{"formula": "AlClI on Al-terminated Al3Ta(110)", "xc": "rev-vdW-DF2", "shortest adsorbate-to-substrate Al–Ta bond distance [Å]": 2.61, "shortest Al_ads–Al_surf distance [Å]": 2.89, "shortest adsorbate-to-substrate Cl–Al bond distance [Å]": 2.64, "shortest adsorbate-to-substrate I–Al bond distance [Å]": 3.08, "Al–Cl bond length in the adsorbate [Å]": 2.23, "Al–I bond length in the adsorbate [Å]": 2.60}
{"formula": "gaseous ReOBr", "case": "name: bromooxorhenium", "xc": "r2SCAN-D4//ωB97X-D3(BJ)", "ΔE_elec (quintet − triplet) [eV]": 0.24}
{"formula": "Rh atom inserted into amorphous Ta4N5", "case": "inserted into the largest voids, then relaxed, average over sites", "xc": "PBEsol on r2SCAN geometries", "remark": "not checked against measurements; a learned potential made the glass; the glass settled further at some sites", "E_sol vs. bulk Rh [eV]": 0.17}
{"formula": "amorphous Al2O3 surface bearing 7.2 OH groups per nm²", "case": "dichlorobis(cyclopentadienyl)hafnium adsorbed, cell footprint 1.11 nm²", "xc": "r2SCAN+rVV10", "remark": "one patch of a glass that a learned potential made; the slab has a lower form", "supercell dipole moment change due to adsorption, positive when the positive end points to the vacuum [e Å]": 0.12, "ZPE correction to the adsorption energy [eV]": 0.05, "ΔS_ads (harmonic, 250 °C, 1 bar) [J/(mol K)]": -204}
{"formula": "gas-phase dissociation CMe → C + CH3", "xc": "PBE0-D3(BJ)//ωB97X-D3(BJ)", "remark": "not checked against measurements", "bond dissociation energy (BDE) at 0 K [eV]": 3.84}
{"formula": "N on O's site in amorphous In-Ga-Zn oxide (In:Ga:Zn = 3:1:1)", "case": "at an O site originally bonded to Zn at 1.96 Å, Zn at 2.06 Å, In at 2.08 Å, Zn at 2.14 Å, Fermi level at the conduction band minimum, against ½N2 and ½O2", "xc": "HISS", "remark": "a learned potential made the glass; not checked against measurements, and a related check on crystals missed; a single hole may be bound too weakly; one site in one model", "ΔE_f (charge 0) [eV]": 4.32}
{"formula": "gaseous CoCl", "xc": "ωB97M-V//PBE0-D3(BJ)", "energy of the quintet relative to the triplet [kJ/mol]": 61.6, "broken-symmetry (BS) singlet energy referenced to the triplet [kJ mol⁻¹]": 78.0}
{"formula": "short-circuited Ir(001)/PbTiO3(001)/Ir(001) capacitor with a tetragonal P4mm film", "case": "17 cation planes thick, ending in PbO, fcc Ir strained to fit the film, abrupt single-domain model", "xc": "LDA on r2SCAN+rVV10 geometries", "remark": "not checked against measurements", "out-of-plane electric field E_film (negative if opposed to the polarization P) [MV/cm]": 0.4}